Calculated properties

Hf₂Ir₂Co₂InGa (P-4m2, tetragonal) by PBEsol+DMFT => largest local d moment surviving at long times in the paramagnet 0.608 μ_B, max. instantaneous d moment 1.490 μ_B, QP mass enhancement 1.858
MnFeZn4 (Immm) by PBEsol+DMFT => largest local d moment surviving at long times in the paramagnet 3.215 μ_B, max. instantaneous d moment 3.392 μ_B
Sr2Mn4Si3Ge (Amm2), at 8 GPa by PBEsol+DMFT => largest local d moment surviving at long times in the paramagnet 1.849 μ_B, max. instantaneous d moment 2.558 μ_B
HfNbW₂Si₂ (Amm2, orthorhombic) by PBEsol+DMFT => largest local d moment surviving at long times in the paramagnet 0.068 μ_B, max. instantaneous d moment 1.702 μ_B, QP mass enhancement 1.025
Zr2V2SiGe (I4mm) by PBEsol+DMFT => largest local d moment surviving at long times in the paramagnet 0.231 μ_B, max. instantaneous d moment 1.872 μ_B, QP mass enhancement 1.211
HfZrIr₂Co₂Pb₂ (P-4m2, tetragonal) by PBEsol+DMFT => largest local d moment surviving at long times in the paramagnet 1.071 μ_B, max. instantaneous d moment 1.601 μ_B
Ba₂Fe₂OSe₂Br₂ (I4/mmm, tetragonal) by PBEsol+DMFT => largest local d moment surviving at long times in the paramagnet 3.863 μ_B, max. instantaneous d moment 3.883 μ_B
HfMn₂As₂ (I4/mmm, tetragonal), on the lattice of HfMn2P2 by PBEsol+DMFT => largest local d moment surviving at long times in the paramagnet 0.282 μ_B, max. instantaneous d moment 1.817 μ_B, QP mass enhancement 1.332
CrPt₆Cu (Fm-3m, cubic), at 4 GPa by PBEsol+DMFT => largest local d moment surviving at long times in the paramagnet 3.337 μ_B, max. instantaneous d moment 3.624 μ_B
CrPt7 (I4/mmm), +1.5% uniaxial strain along [001] by PBEsol+DMFT => largest local d moment surviving at long times in the paramagnet 3.392 μ_B, max. instantaneous d moment 3.661 μ_B
CdMn3Se2Te2 (R3m) by PBEsol+DMFT (remark: not the ground state) => largest local d moment surviving at long times in the paramagnet 4.478 μ_B, max. instantaneous d moment 4.523 μ_B
Fe₂Pd (P-3m1, trigonal) by PBEsol+DMFT => largest local d moment surviving at long times in the paramagnet 2.692 μ_B, max. instantaneous d moment 2.848 μ_B